r2SCAN run on Si (silicon), N–F defect pair (N_Si–F_i), net charge 0 e (remark: such values missed their lab check; one k-point can split like atoms by about 0.3 eV; the frozen core may make Si's shifts 10 to 20% too large) finished: Si 2p binding energy shift relative to defect-free bulk in the initial-state approximation (single atom 2.0 Å from the defect centre) = 0.85 eV, mean initial-state Si 2p binding energy shift of 2 atoms at 2.2 Å from the defect centre, relative to the pristine crystal = 0.78 eV, Si 2p binding energy shift relative to defect-free bulk in the initial-state approximation (single atom 2.8 Å from the defect centre) = 0.56 eV, mean initial-state Si 2p binding energy shift of 2 atoms at 3.5 Å from the defect centre, relative to the pristine crystal = 0.15 eV, Si 2p binding energy shift relative to defect-free bulk in the initial-state approximation (single atom 3.6 Å from the defect centre) = 0.16 eV, Si 2p binding energy shift from the defect-free crystal in the initial-state approximation, for one atom 3.9 Å from the defect centre (lower value of 2 site types at this distance) = -0.19 eV
r2SCAN run on 4H-silicon carbide, interstitial Ta (Ta_i), 4H host, defect charge +3 (remark: such values missed their lab check; the frozen core may make Si's shifts 10 to 20% too large) finished: Si 2p binding energy shift relative to defect-free bulk in the initial-state approximation (single atom 2.3 Å from the defect centre) = 1.34 eV, mean initial-state Si 2p binding energy shift of 2 atoms at 2.4 Å from the defect centre, relative to the pristine crystal = 1.96 eV, mean initial-state Si 2p binding energy shift of 2 atoms at 2.5 Å from the defect centre, relative to the pristine crystal = 1.65 eV, Si 2p binding energy shift relative to defect-free bulk in the initial-state approximation (single atom 2.7 Å from the defect centre) = 1.37 eV, mean initial-state Si 2p binding energy shift of 2 atoms at 3.6 Å from the defect centre, relative to the pristine crystal = 1.23 eV
r2SCAN run on α-quartz silica, As–Sn defect pair (As_Si–Sn_Si), net charge +1 e (remark: such values missed their lab check) finished: Si 2p binding energy shift relative to defect-free bulk in the initial-state approximation (single atom 4.2 Å from the defect centre) = 0.52 eV, Si 2p binding energy shift relative to defect-free bulk in the initial-state approximation (single atom 4.6 Å from the defect centre) = 1.14 eV, O 1s binding energy shift relative to defect-free bulk in the initial-state approximation (single atom 5.0 Å from the defect centre) = 0.81 eV